Q: What does RPBE give for atomic F adsorbed on bare W(110) (coverage 0.88 per nm²)?
A: The shortest bond from adsorbate F to surface W is 2.17 Å.